LaMnFeSn2 (I-4m2) was studied in PET-OMat-S (machine-learned potential) (remark: not the ground state), where its volume per atom equals 22.4 Å³ per atom.
Within PET-OMat-S (machine-learned potential), Ce2N2S (#164) (cell parameters taken from Ce2N2Se) (remark: without LO-TO splitting) is found to have an ω_max(Γ) of 439 cm⁻¹.